## CuBa in P63/mmc, no. 194
r2SCAN+rVV10 results
mean atomic volume: 35 A^3/atom

## CaSiH in Cmcm
DFT-r2SCAN results
density ρ: 2.28 g/cm3
energy above the convex hull of competing phases: 70 meV/atom
cohesive energy (E_coh): 3.52 eV/atom
DOS(EF): 0.22 per eV per atom

## PtSr2K2 in R-3m, no. 166
r2SCAN+rVV10 results
smallest eigenvalue of the plasma frequency tensor: 3.12 eV
fraction of incident solar radiation absorbed by a flat surface: 43 %

## lithium fluoride, temperature: 300
Boltzmann equation in r2SCAN results
mean phonon thermal conductivity at room temperature calculated with the r2SCAN functional: 14.85 W m-1 K-1
lowest principal lattice thermal conductivity at room temperature from the phonon Boltzmann equation with r2SCAN force constants: 14.85 W m-1 K-1
ratio of κL in the most conductive direction to that in the least conductive at room temperature (Boltzmann transport, r²SCAN): 1.00
mean relative phonon linewidth at room temperature (r2SCAN): 4.6 %
off-diagonal share of the lattice thermal conductivity at room temperature from r2SCAN Boltzmann transport: 2 %
expt.: thermal conductivity = 0.113 W/(cm K), or 11.3 W/(m K) (single crystal, at 273 or 293 K)

## Rh3Y2Si in R-3m, no. 166
anisotropic Eliashberg theory in PBEsol results
critical temperature within the anisotropic Migdal–Eliashberg formalism: 0.7 K

## ZnNaAs in Pnma, no. 62
r2SCAN with spin-orbit coupling results
VBM spin splitting (r2SCAN): 0.000 meV
Rashba parameter at the VBM (r2SCAN): 0.00 eV Å
r2SCAN spin splitting at the conduction band minimum: 0.000 meV
αR (CBM, r2SCAN): 0.00 eV Å
valence-band-edge valley splitting calculated with r²SCAN: 0.000 meV

## RhAlO3 in P63/mmc, no. 194, temperature: 300, grain: 20
Boltzmann equation in r2SCAN results
lattice thermal conductivity (κxx + κyy + κzz)/3 at room temperature (r2SCAN, BTE): 85.26 W m-1 K-1
phonon thermal conductivity for 20 nm grains at room temperature calculated with r2SCAN: 17.1 W m-1 K-1

## Li2Al2Te3Se in C2, carriers: holes
a model fitted to full electron-phonon transport (PBEsol, on bands fitted to HSE06's, with spin-orbit coupling) results
highest direction-averaged hole power factor (PF), modeled by a fit to full matrix elements: 5.0 μW/(cm K²)

## La2CI2 in R-3m, no. 166
r2SCAN, of the electrons alone results
birefringence: 0.672
optical index n: 2.807

## HgRuRbAs in P4/nmm, no. 129
DFT-PBEsol results
calculated bandgap: 0.0 eV

## Li7NBr4 in Immm, no. 71
r2SCAN+rVV10 results
⁷Li quadrupolar coupling constant: 0.742 MHz

## Ba4BN3H2 in P-3m1
DFT-HSE06 results
calculated bandgap: 2.6 eV

## Au2BaSb2 in P21/m, no. 11
r2SCAN+rVV10 results
maximum phonon frequency ω_max at the Gamma point (no NAC): 160 cm⁻¹
lowest optical phonon frequency: 38 cm⁻¹
vibrational frequency of barium moving in phase with its own copies: 79 cm⁻¹

## uranium trisilicide in Pm-3m, no. 221
DFT-PBE results
magnetic moment per atom: 0.0 μ_B/atom

## zinc phosphorus triselenide in R-3, no. 148
a calculation of effective masses (r2SCAN on HSE06+D3's structure, without spin-orbit coupling) results
lowest hole effective mass in any crystal direction: 0.47 m_0
energy separation to the next band at the valence band maximum: 0.65 eV
minimum energy separation to the next conduction band for states near the CBM: 0.75 eV
smallest energy separation to the next band among states near the valence band maximum: 0.36 eV
abs(Ec↑ − Ec↓): 0.00 eV
depth of the highest opposite-spin valence state below the valence band maximum: 0.00 eV

## TlSbS2 in Cm
r2SCAN+rVV10, averaged at 300 K results
average hole effective mass: 0.22 m_0

## TiFeH3 in Cmcm, element: H
PET-OMat, harmonic (on a structure that the potential relaxed and DFT didn't) results
lowest zone-center optical phonon frequency (MLIP, imaginary shown as negative): 138 cm⁻¹
ML-potential frequency of the top Gamma-point phonon excluding the LO shift: 1680 cm⁻¹
lowest phonon frequency at cell-doubling wavevectors from a machine-learning potential (negative if imaginary): 83 cm⁻¹
largest imaginary phonon frequency from a machine-learning potential (given as negative, 0 if none): 0 cm⁻¹
highest phonon frequency from a machine-learned interatomic potential: 1698 cm⁻¹
average phonon frequency from a machine-learning interatomic potential: 754 cm⁻¹

## LiPdGe2 in Pbam
DFT-r2SCAN results
mean atomic volume: 16 A^3/atom

## AgAuCl4 in C2/c
r2SCAN, averaged at 300 K results
average hole effective mass: 1.77 m_0

## cubic ReO3 in Pm-3m
linear response in PBEsol results
electron-phonon coupling parameter λel-ph: 0.20

## MoPbCa2O6 in R3, no. 146
DFT-HSE06 results
calculated bandgap: 3.2 eV

## Pd2RhTh in P4/mmm, no. 123
DFT-r2SCAN results
magnetic moment per atom: 0.0 μ_B/atom

## Hg4Pd2Ra3 in P-62m, no. 189
DFT-r2SCAN results
mean atomic volume: 31 A^3/atom

## SnK2Te5 in I4/mcm, no. 140
Boltzmann equation in r2SCAN+rVV10 results
lattice thermal conductivity (κxx + κyy + κzz)/3 at room temperature (r2SCAN, BTE): 0.76 W m-1 K-1
lowest principal lattice thermal conductivity at room temperature from the phonon Boltzmann equation with r2SCAN force constants: 0.56 W m-1 K-1
ratio of κL in the most conductive direction to that in the least conductive at room temperature (Boltzmann transport, r²SCAN): 2.08